Computed values

crystal & symmetry & functional & remark & result \\
\hline
rhombohedral CsNaPdH₂ & R3m, no. 160 & DFT (PBEsol) & - & harmonic average of the effective mass of holes over crystal directions 2.080 m_e \\
rhombohedral Ag₃AuTeSe & R3, no. 146 & r2SCAN meta-GGA & - & harmonic average of the effective mass of holes over crystal directions 0.984 m_e \\
MgIn2Se3S & P1 & DFT-LDA & - & harmonic average of the effective mass of holes over crystal directions 0.308 m_e; mixing energy relative to MgIn₂Se₄ and MgIn₂S₄ in the I4̄ structure 1.998 meV atom⁻¹ \\
tetragonal Ag₆TaNbS₈ & P4̄m2, no. 115 & r²SCAN-L & - & harmonic average of the effective mass of holes over crystal directions 0.847 m_e \\
rhombohedral Mg₃CdO₄ & R3̄m, no. 166 & DFT (PBEsol) & doubtful & harmonic average of the effective mass of holes over crystal directions 0.947 m_e \\
monoclinic BaPbBiTaO₆ & Cm, no. 8 & r²SCAN+rVV10 & - & harmonic average of the effective mass of holes over crystal directions 0.501 m_e \\
trigonal CaZn₂S₂Te & P3m1, no. 156 & DFT (PBEsol) & - & harmonic average of the effective mass of holes over crystal directions 0.268 m_e; single-crystal elastic constant C11 74.46 GPa; single-crystal elastic constant C12 39.32 GPa; single-crystal elastic constant C13 35.82 GPa; single-crystal elastic constant C33 93.65 GPa \\
orthorhombic Na₂InI₃ & Immm, no. 71 & r2SCAN meta-GGA & - & harmonic average of the effective mass of holes over crystal directions 0.533 m_e \\